Calculated properties

Crystal	Symmetry	Case	Functional	Remark	Formation energy [eV/atom]
Ga4AlB3Sb8	Pmm2, No. 25	-	r2SCAN+D4	doubtful: it includes the strain energy of another functional's geometry	0.12
Ti5Ge	P-62m, No. 189	-	r2SCAN+rVV10	-	-0.25
SrPbSSe	R3m	-	LDA	-	-1.49
MgCdBeSnS4	I-4, No. 82	-	HSE06	-	-0.82
Lu2Zn3Si	Fmmm, No. 69	-	HSE06	-	-0.48
TiPt3S8	C2/m, No. 12	-	rVV10	-	-0.68
Rb2SrCdSb2	P-4m2	-	WC	doubtful: it includes the strain energy of another functional's geometry	-0.59
AgCd2AlSe4	P1	P1 order with 58% unlike pairs	AM05	doubtful: it includes the strain energy of another functional's geometry	-0.52